Simulation summary

We ran r²SCAN-L on tetragonal CuAg₂SiTe₄ [I-42m] (under uniaxial strain of +3% in the [001] direction) and found that its density of electronic states g(E) within roughly 0.2 eV on either side of the Fermi level is 0.485 states/eV per atom.

We ran DFT-LDA on tetragonal YLa₂Ag [P4/mmm] and found that its density of electronic states g(E) within roughly 0.2 eV on either side of the Fermi level is 1.070 states/eV per atom.

When orthorhombic CuIr₂Y₂ [Immm] (lattice parameters set to Y₂Ir₂Ag values) is calculated with GGA-PBEsol, the density of electronic states g(E) within roughly 0.2 eV on either side of the Fermi level is 0.555 states/eV per atom, the ħω_p (directional average) is 3.754 eV and the direction-averaged ρλ is 17.34 10⁻¹⁶ Ω m².

We ran GGA-PBEsol on tetragonal ZnCu₃W₂ [P4/mmm] and found that its density of electronic states g(E) within roughly 0.2 eV on either side of the Fermi level is 0.571 states/eV per atom, its ħω_p (directional average) is 6.125 eV, its Drude ħω_p (ab-plane component) is 6.944 eV, its ωp ∥ c is 4.012 eV and its ρλ perpendicular to the c-axis is 7.017 10⁻¹⁶ Ω m².

When cubic Pd₂MgAs [Fm-3m] (lattice parameters set to MgPd₂Sb values) is calculated with HSE, the density of electronic states g(E) within roughly 0.2 eV on either side of the Fermi level is 0.301 states/eV per atom and the ⟨vF⟩ is 7.928 10⁵ m/s.

We ran r²SCAN on cubic HgNi₇ [Fm-3m] and found that its density of electronic states g(E) within roughly 0.2 eV on either side of the Fermi level is 1.103 states/eV per atom, its electron spin polarization in an energy window around EF is -72.45 % and its highest spin moment of any atom is 0.830 μB.

When alpha-Cr₂Ti (+1% uniaxial deformation along [111], cell otherwise fixed) is calculated with r²SCAN, the density of electronic states g(E) within roughly 0.2 eV on either side of the Fermi level is 0.484 states/eV per atom, the strain energy per atom is 1.347 meV atom⁻¹ and the uniaxial stress (tension positive) is 3.232 GPa.

When trigonal Al₂GaN₂P [P3m1] is calculated with GGA-PBEsol, the density of electronic states g(E) within roughly 0.2 eV on either side of the Fermi level is 0.106 states/eV per atom, the Drude ħω_p (ab-plane component) is 2.543 eV, the direction-averaged ρλ is 46.99 10⁻¹⁶ Ω m² and the ρλ perpendicular to the c-axis is 39.05 10⁻¹⁶ Ω m².

When rhombohedral AlSrB₂O₆ [R-3] is calculated with GGA-PBEsol, the density of electronic states g(E) within roughly 0.2 eV on either side of the Fermi level is 0.971 states/eV per atom, the G_VRH is 38.99 GPa, the Hill-averaged Young's modulus is 104.1 GPa, the elastic constant C11 is 235.2 GPa, the elastic constant C12 is 80.34 GPa and the elastic constant C13 is 79.31 GPa.

When rhombohedral Sn₄CuPd₂ [R-3m] is calculated with HSEsol, the density of electronic states g(E) within roughly 0.2 eV on either side of the Fermi level is 0.283 states/eV per atom.

When ZnAlB4 [Immm] is calculated with r²SCAN+D3(BJ), the density of electronic states g(E) within roughly 0.2 eV on either side of the Fermi level is 0.122 states/eV per atom.

When orthorhombic Ga₄Pt₂ZrHf [Amm2] is calculated with GGA-PBEsol, the density of electronic states g(E) within roughly 0.2 eV on either side of the Fermi level is 0.385 states/eV per atom.

We ran DFT-LDA on Y3RuAl3Sn2 [P-62m] and found that its density of electronic states g(E) within roughly 0.2 eV on either side of the Fermi level is 0.398 states/eV per atom.

We ran DFT-LDA on hcp silver (+2% biaxial strain parallel to (11-20), zero out-of-plane strain) and found that its density of electronic states g(E) within roughly 0.2 eV on either side of the Fermi level is 0.275 states/eV per atom, its ⟨vF⟩ is 13.76 10⁵ m/s, its strain energy per atom is 11.39 meV atom⁻¹ and its avg. in-plane stress (+ = tension) is 5.363 GPa.

We ran GGA-PBEsol on trigonal Zn₂Au₂LuMg [P-3m1] (lattice parameters set to MgLaAu₂Zn₂ values) and found that its density of electronic states g(E) within roughly 0.2 eV on either side of the Fermi level is 0.424 states/eV per atom, its ħω_p (directional average) is 6.209 eV, its Drude ħω_p (ab-plane component) is 6.493 eV, its ωp ∥ c is 5.598 eV, its direction-averaged ρλ is 11.23 10⁻¹⁶ Ω m² and its ρλ perpendicular to the c-axis is 10.21 10⁻¹⁶ Ω m².

When NiAl2 [P-62m] (on the lattice of IrAl2) is calculated with GGA-PBEsol, the density of electronic states g(E) within roughly 0.2 eV on either side of the Fermi level is 0.393 states/eV per atom.

We ran HSE on hexagonal SnBaTe [P-6m2] and found that its density of electronic states g(E) within roughly 0.2 eV on either side of the Fermi level is 0.586 states/eV per atom and its ⟨vF⟩ is 4.987 10⁵ m/s.

We ran HSE on trigonal Hf₂S₂SeTe [P3m1] (lattice parameters set to Ti₂S₂SeTe values) and found that its density of electronic states g(E) within roughly 0.2 eV on either side of the Fermi level is 0.207 states/eV per atom.

When tetragonal NiRh₂LaB [P4/mmm] (lattice parameters set to ScRh₂NiB values) is calculated with GGA-PBEsol, the density of electronic states g(E) within roughly 0.2 eV on either side of the Fermi level is 0.145 states/eV per atom, the highest spin moment of any atom is 0.000 μB, the ħω_p (directional average) is 3.270 eV, the Drude ħω_p (ab-plane component) is 3.572 eV, the ωp ∥ c is 2.560 eV and the direction-averaged ρλ is 32.34 10⁻¹⁶ Ω m².

We ran HSE on tetragonal AlMnCo₂ [P4/mmm] and found that its density of electronic states g(E) within roughly 0.2 eV on either side of the Fermi level is 0.365 states/eV per atom, its electron spin polarization in an energy window around EF is -32.98 % and its highest spin moment of any atom is 3.813 μB.

When monoclinic GeSbTe₃ [P2₁/m] (under 0.5 GPa pressure) is calculated with r²SCAN+rVV10 (remark: doubtful), the density of electronic states g(E) within roughly 0.2 eV on either side of the Fermi level is 0.526 states/eV per atom.

We ran TM on rocksalt indium nitride [Fm-3m] (+1% uniaxial deformation along [111], cell otherwise fixed) and found that its density of electronic states g(E) within roughly 0.2 eV on either side of the Fermi level is 0.026 states/eV per atom, its strain energy per atom is 1.238 meV atom⁻¹ and its uniaxial stress (tension positive) is 3.245 GPa.

We ran rVV10 on rhombohedral Y₂N [R-3m] and found that its density of electronic states g(E) within roughly 0.2 eV on either side of the Fermi level is 0.731 states/eV per atom and its ⟨vF⟩ is 3.148 10⁵ m/s.

When tetragonal AuLiZr₂ [P4/mmm] is calculated with GGA-PBEsol, the density of electronic states g(E) within roughly 0.2 eV on either side of the Fermi level is 0.986 states/eV per atom, the ⟨vF⟩ is 4.134 10⁵ m/s, the ħω_p (directional average) is 5.658 eV, the Drude ħω_p (ab-plane component) is 5.837 eV, the ωp ∥ c is 5.280 eV and the direction-averaged ρλ is 7.630 10⁻¹⁶ Ω m².

We ran BEEF-vdW on orthorhombic NiIrW₂ [Pmm2] (+3% uniaxial deformation along [100], cell otherwise fixed) and found that its density of electronic states g(E) within roughly 0.2 eV on either side of the Fermi level is 0.692 states/eV per atom, its ⟨vF⟩ is 4.000 10⁵ m/s, its strain energy per atom is 19.38 meV atom⁻¹ and its uniaxial stress (tension positive) is 13.92 GPa.

When cubic InY₃O [Pm-3m] (lattice parameters set to Y₃AlO values) is calculated with r²SCAN, the density of electronic states g(E) within roughly 0.2 eV on either side of the Fermi level is 0.549 states/eV per atom, the ħω_p (directional average) is 3.931 eV and the direction-averaged ρλ is 15.42 10⁻¹⁶ Ω m².

When BaAs3 [C2/m] is calculated with DFT-LDA, the density of electronic states g(E) within roughly 0.2 eV on either side of the Fermi level is 0.126 states/eV per atom.

When tetragonal NiAlP [P4/nmm] is calculated with DFT-LDA, the density of electronic states g(E) within roughly 0.2 eV on either side of the Fermi level is 0.141 states/eV per atom.

When tetragonal Ga₂Ni₂La [I4/mmm] is calculated with r²SCAN, the density of electronic states g(E) within roughly 0.2 eV on either side of the Fermi level is 0.859 states/eV per atom.

When tetragonal ZnTi₂La [P4/mmm] (lattice parameters set to LaSc₂Zn values) is calculated with optB88-vdW (remark: doubtful), the density of electronic states g(E) within roughly 0.2 eV on either side of the Fermi level is 1.636 states/eV per atom.

When trigonal MoTa₂Se₄Te₂ [P3m1] (under uniaxial strain of -1.2% in the [11-20] direction) is calculated with DFT-LDA, the density of electronic states g(E) within roughly 0.2 eV on either side of the Fermi level is 0.677 states/eV per atom.

We ran r²SCAN on hexagonal Sn₃Ag₂Ca [P6/mmm] and found that its density of electronic states g(E) within roughly 0.2 eV on either side of the Fermi level is 0.398 states/eV per atom, its elastic constant C11 is 56.10 GPa, its elastic constant C12 is 56.55 GPa, its elastic constant C13 is 40.61 GPa, its elastic constant C33 is 123.0 GPa and its elastic constant C44 is 2.60 GPa.